Calculated properties

According to B3LYP-D4/C-PCM with no outer waters, [NiF4(H2O)2]2- (solvent: water) (distorted octahedral, triplet) (remark: a species may have a lower form) has a shortest bond length from Ni to F of 1.974 Å, a longest bond length from Ni to F of 2.045 Å, a shortest bond length from Ni to water of 2.274 Å and a longest bond length from Ni to water of 2.283 Å.